At the HISS level, Zn$_2$Mg$_2$Se$_3$Te (010) in Cm (6.3 Å thick film) shows an electron affinity of 3.1 eV.
According to PET-OMat-S (machine-learned potential), Ta substituting for W (next to 4 Mo and 4 W) in NbW2Mo in F-43m (1 in 16) has a substitution energy E$_{sub}$ of -0.2 eV.
According to r2SCAN meta-GGA, Rh$_3$Ti in Pm$\bar{3}$m has a DOS near E$_F$ (about ±0.4 eV) of 0.831 states/eV per atom.
At the vdW-DF-cx level, NiRhMo$_2$ (110) in Pmmm (11.0 Å thick film) (remark: doubtful: it includes the strain energy of another functional's geometry) shows a surface energy σ of 3.0 J/m2.
At the DFT-LDA level, the (001) surface of NpN in Fm-3m (9.6 Å film) shows a vacuum work function of 2.9 eV.
At the PET-MAD-S 1.6 (machine-learned potential) level, ZnTiMg (100) in P4/nmm (7.9 Å thick film) shows a surface energy σ of 1.5 J/m2.
According to r2SCAN meta-GGA, zinc-blende BePo (110) in F$\bar{4}$3m (8.2 Å thick film) has a VBM depth below vacuum of 5.0 eV.
At the SG4 level, Bi substituting for Ge ($\mathrm{Bi_{Ge}}$) (site 1 of 3) in Cu$_4$La$_2$Ge$_3$As in P4mm (1 out of 9) (remark: doubtful: it includes the strain energy of another functional's geometry) shows a substitution energy E$_{sub}$ of 1.1 eV.
According to r2SCAN meta-GGA, a neutral vacancy on the Mn sublattice ($\mathrm{V_{Mn}}$) in CoMnP$_6$ in C2/m (32-atom host supercell, chemical potentials taken from the elemental phases) has a ΔE$_f$ of 3.8 eV.
According to r2SCAN meta-GGA, the (001) surface of CaNi4Si2 in P42/mnm (7.2 Å film) has a DOS near E$_F$ (about ±0.2 eV) of 0.582 states/eV per atom.
According to r2SCAN-L, Ga$_2$CaSr$_2$Ge$_2$ (010) in Immm (11.6 Å thick film) (remark: doubtful: it includes the strain energy of another functional's geometry) has a surface energy σ of 0.9 J/m2.
According to r2SCAN+SOC, a neutral Cu vacancy (site 5 of 5) in SrMgCu10 in Pmmm (24-atom cell, from the pure elements) (remark: doubtful: it includes the strain energy of another functional's geometry) has a ΔE$_f$ of 1.1 eV.